First-principles data

Calculations on ZnCdSn₂O₄ (Pm) with GGA-PBEsol yield a hole mass (harmonic mean over directions) of 1.717 m_e.

With GGA-PBE, we obtain for SnSi2Ge3 (C222) (-1% biaxial strain in the (001) plane) a theoretical band gap of 0.32 eV.

With GGA-PBE, we obtain for LaBa₂SbO₆ (R3̄) a hole mass (harmonic mean over directions) of 7.490 m_e.

With DFT-LDA, we obtain for Ti3V2CN4 (R-3m) (-1.2% uniaxial strain along [11-20]) a density of states within about 0.2 eV of the Fermi level of 0.481 states/eV per atom, an energy relative to the unstrained cell of 2.025 meV/atom and a uniaxial stress, positive in tension of -6.061 GPa.

Calculations on beryllium (Be) (P6₃/mmc) (+1.6% biaxial strain in the (0001) plane, other dimensions held) with GGA-PBEsol (remark: without LO-TO splitting) yield a highest zone-center phonon of 691 cm-1.

Calculations on a two-dimensional crystal of molybdenum disulphide (MoS₂) (+2.4% biaxial strain in its plane) with REBO (force field) (remark: without LO-TO splitting) yield a highest zone-center phonon of 495 cm-1.

With r²SCAN, we obtain for Pb2SnSeTe2 (Cm) (-2.25% biaxial strain in the (100) plane) an energy relative to the unstrained cell of 5.489 meV/atom and a mean in-plane stress, positive in tension of -1.188 GPa.

With GGA-PBEsol, we obtain for Cs3BrI2 (I4/mmm) (-1.5% biaxial strain in the (001) plane) a lowest optical phonon at the zone centre (negative if imaginary) of 15.89 cm⁻¹ and a mean electronic relative permittivity of 2.850.